Task: estimate the r2SCAN result for L-LiTa3O8.
Answer: ΔHf -3.0 eV atom⁻¹

Q: What does r2SCAN+U give for TiW2O5(PO4)2 (space group P2_1)?
A: The ΔHf is -2.5 eV atom⁻¹.

Task: estimate the r2SCAN result for MnFe5Ge3 (space group P-31m).
Answer: ΔHf 0.0 eV atom⁻¹

Task: estimate the r2SCAN result for Zr9Sn4N6 (space group R-3m).
Answer: ΔHf -1.4 eV atom⁻¹

Q: What does r2SCAN+U give for Cr2Ti2O7 (space group P-1)?
A: The ΔHf is -2.9 eV atom⁻¹.

Task: estimate the r2SCAN result for Zr3Ni3InSb2 (space group Imm2).
Answer: ΔHf -0.7 eV atom⁻¹

Task: estimate the r2SCAN+rVV10 result for CsRbMo3Tc3Sb3Se3 (space group P2_1/m).
Answer: ΔHf -0.5 eV atom⁻¹

Task: estimate the r2SCAN+rVV10 result for NaCl-type thorium mononitride.
Answer: ΔHf -1.8 eV atom⁻¹
When ThN (Fm-3m) is measured, the formation enthalpy is -93.5 kcal/mol (single crystal, 298 K).

Q: What does r2SCAN+rVV10 give for ordered Mg0.6Hg0.4Se (space group I-4m2)?
A: The ΔHf is -1.0 eV atom⁻¹.

Q: What does PBEsol give for Re5B6 (space group P63/mmc)?
A: The ΔHf is -0.4 eV atom⁻¹.

Q: What does r2SCAN give for KLa4SiTe4 (space group R-3m)?
A: The ΔHf is -1.6 eV atom⁻¹.

Q: What does r2SCAN give for Hg2Zn2Ti9N8 (space group R-3m) (no spin)?
A: The ΔHf is -1.5 eV atom⁻¹.

Task: estimate the r2SCAN result for KFe6Co6Ge6 (space group P-6).
Answer: ΔHf 0.0 eV atom⁻¹

Task: estimate the r2SCAN+rVV10 result for AuRuTe4 (space group P2/m).
Answer: ΔHf -0.2 eV atom⁻¹

Q: What does r2SCAN give for Hf5Sb3As (space group P6_3/mcm)?
A: The ΔHf is -0.7 eV atom⁻¹.

Q: What does r2SCAN give for K2AuAs (space group Cmcm)?
A: The ΔHf is -0.6 eV atom⁻¹.

Q: What does r2SCAN give for lanthanum tantalate (LaTaO4) (space group I4_1/amd)?
A: The ΔHf is -3.4 eV atom⁻¹.

Q: What does r2SCAN give for K2NbO3Cl (space group I4mm)?
A: The ΔHf is -2.5 eV atom⁻¹.

Q: What does r2SCAN+U give for HfTi2O6 (space group Pbcn)?
A: The ΔHf is -3.5 eV atom⁻¹.

Task: estimate the r2SCAN result for rutile titanium dioxide.
Answer: ΔHf -3.3 eV atom⁻¹
Measurements on it find a formation enthalpy of -944 kJ/mol (rutile, 298 K).

Q: What does r2SCAN give for HfTaB2C (space group R3m)?
A: The ΔHf is -0.9 eV atom⁻¹.

Task: estimate the HSE06 result for BaBiMn3AlO7 (space group P31c).
Answer: ΔHf -2.2 eV atom⁻¹

Q: What does r2SCAN give for NaLiO (space group P4/nmm)?
A: The ΔHf is -1.6 eV atom⁻¹.

Q: What does r2SCAN give for Ca9Mg4Sb9 (space group Pbam)?
A: The ΔHf is -1.1 eV atom⁻¹.

Task: estimate the r2SCAN0 result for Sr3Y8GeF32 (space group Pm).
Answer: ΔHf -4.4 eV atom⁻¹

Task: estimate the LDA result for Nb6Pd16Al7 (space group Fm-3m).
Answer: ΔHf -0.6 eV atom⁻¹

Q: What does r2SCAN give for ordered YGe0.5Si0.5 (space group P2_1/m)?
A: The ΔHf is -0.9 eV atom⁻¹.

Q: What does r2SCAN give for CsRuIrAs2 (space group I-4m2)?
A: The ΔHf is -0.6 eV atom⁻¹.

Q: What does r2SCAN give for Sc5GeNb18S36 (space group P312)?
A: The ΔHf is -1.5 eV atom⁻¹.

Task: estimate the revTPSS result for RhIrGe2 (space group Pmn2_1).
Answer: ΔHf -0.5 eV atom⁻¹

Q: What does r2SCAN give for ScRu3Al2 (space group Cmmm)?
A: The ΔHf is -0.7 eV atom⁻¹.

Q: What does r2SCAN give for Lu5W2N5 (space group I4/mmm)?
A: The ΔHf is -1.6 eV atom⁻¹.